LiMgAlF₆ (P321, trigonal) was studied in DFT (r2SCAN), where its B_0 equals 86 GPa.

Y2CuGa (P21/m) was studied in DFT (r2SCAN), where its B_0 equals 68 GPa.

Within r2SCAN+rVV10, Pb(SCN)₂ (C2/c, monoclinic) is found to have a B_0 of 33 GPa.

CoSn-type RhPb was studied in DFT (r2SCAN), where its B_0 equals 125 GPa.

YbNiIn₂ (Cmcm, orthorhombic) was studied in DFT (r2SCAN), where its B_0 equals 74 GPa.

Ta4Co2C (Fd-3m) was studied in DFT (r2SCAN), where its B_0 equals 246 GPa.

BaMnF₆ (R-3, rhombohedral) was studied in r2SCAN+U, where its B_0 equals 24 GPa.

Within DFT (r2SCAN), GdAuSn (P6₃mc, hexagonal) is found to have a B_0 of 84 GPa.

V₄Si₂N (Pbam, orthorhombic) was studied in DFT (r2SCAN), where its B_0 equals 211 GPa.

Mg₃Zn₈Sn (P3m1, trigonal) was studied in DFT (r2SCAN), where its B_0 equals 72 GPa.

YNiCuGa₂ (I-4m2, tetragonal) was studied in DFT (r2SCAN), where its B_0 equals 109 GPa.

Sc₈PtAg₂ (C2/m, monoclinic) was studied in DFT (r2SCAN), where its B_0 equals 77 GPa.